Ni13Zn3 (space group Amm2) was studied in r²SCAN, where its total magnetic moment per atom equals 0.5 Bohr magnetons per atom.
Within HSE, Tl7CuS8O24F8 (space group Cm) is found to have a total magnetic moment per atom of 0.0 Bohr magnetons per atom.
Within HSE, Sc2In4O9 (space group P-3c1) is found to have a total magnetic moment per atom of 0.0 Bohr magnetons per atom.
Within r²SCAN, In3Y9N2 (space group #164) (remark: the magnetic order is undecided) is found to have a total magnetic moment per atom of 0.1 Bohr magnetons per atom.
AlNi2Sc2 (space group #127) was studied in r²SCAN, where its total magnetic moment per atom equals 0.0 Bohr magnetons per atom.
Within r2SCAN+rVV10, BaMgTe2O7 (space group Ama2) is found to have a total magnetic moment per atom of 0.0 Bohr magnetons per atom.
Within optB86b-vdW, beta-HfNBr is found to have a total magnetic moment per atom of 0.0 Bohr magnetons per atom.
Within r2SCANh, V2SiO5 (space group #141) is found to have a total magnetic moment per atom of 0.0 Bohr magnetons per atom.
CdBa15O4F24 (space group #8) was studied in r²SCAN, where its total magnetic moment per atom equals 0.0 Bohr magnetons per atom.
CeBr2 (space group #194) was studied in r2SCAN+rVV10 (remark: the magnetic order is undecided), where its total magnetic moment per atom equals 0.7 Bohr magnetons per atom.
CaFe2O4-type Ru2NaO4 was studied in r²SCAN, where its total magnetic moment per atom equals 0.0 Bohr magnetons per atom.
PbTl12Na4Rb6 (space group #204) was studied in r2SCAN+rVV10, where its total magnetic moment per atom equals 0.0 Bohr magnetons per atom.
Within r2SCAN+rVV10, ordered HgTe0.5S0.5 (space group #156) is found to have a total magnetic moment per atom of 0.0 Bohr magnetons per atom.
FeS2C2N2 (space group #12) was studied in r2SCAN+rVV10, where its total magnetic moment per atom equals 0.0 Bohr magnetons per atom.
Co8RhGe8Te7 (space group P1) was studied in r²SCAN, where its total magnetic moment per atom equals 0.0 Bohr magnetons per atom.
MoPm16Se7O48 (space group #2) was studied in r²SCAN (remark: 4f moments left out), where its total magnetic moment per atom equals 0.0 Bohr magnetons per atom.
Within r2SCAN+rVV10, MgAgF3 (space group #167) is found to have a total magnetic moment per atom of 0.0 Bohr magnetons per atom.
Sn4P2S (space group #166) was studied in r2SCAN+rVV10, where its total magnetic moment per atom equals 0.0 Bohr magnetons per atom.
Within r2SCAN+rVV10, TaNdO4 (space group #15) (remark: 4f moments left out) is found to have a total magnetic moment per atom of 0.0 Bohr magnetons per atom.
In2Ti6N (space group #123) was studied in r²SCAN (remark: the magnetic order is undecided), where its total magnetic moment per atom equals 0.5 Bohr magnetons per atom.
Within r2SCAN+rVV10, MoZrN (space group #129) is found to have a total magnetic moment per atom of 0.0 Bohr magnetons per atom.
Within GGA-PBEsol, ordered InSb0.25As0.75 (space group #215) is found to have a total magnetic moment per atom of 0.0 Bohr magnetons per atom.
Within r²SCAN, IrMn3 (space group #194) is found to have a total magnetic moment per atom of 1.0 Bohr magnetons per atom.
Within r2SCAN+rVV10, strontianite (SrCO3) (space group Pnma) is found to have a total magnetic moment per atom of 0.0 Bohr magnetons per atom.